{"compound": "uncovered AlN(10-10) substrate", "system": "recoil ejection of N from the surface, kick 50° from the outward normal at a random open azimuth to the N atom, which has 3 N-Al bonds to the surface and is outermost, 0.93 nm² cell at 0 K, one trajectory after a recoil of 10.58 eV", "method": "r2SCAN molecular dynamics", "force pulling the N back (at 88.5 fs) [eV/Å]": 0.24}